1. Sr2ZrSnO6 (space group C2/m): r2SCAN+D3(BJ)-ATM (remark: doubtful) hole mass (harmonic mean over directions) 2.082 m_e